First-principles data

When the reaction HfCl4 → HfCl4* (between the inhibitors) at a full inhibitor layer of pinacolborane (bound by HBpin + H* → BC6H12O2* + H2; 3.3 per nm²), less one molecule per cell, on amorphous HfO2 surface bearing 6.7 OH groups per nm² (in-plane cell area 1.19 nm²) is calculated with rev-vdW-DF2//r²SCAN+rVV10 (remark: not checked against measurements; one patch of a glass that a learned potential made), the reaction energy (from the separated reactants to the adsorbed products) is -1.43 eV.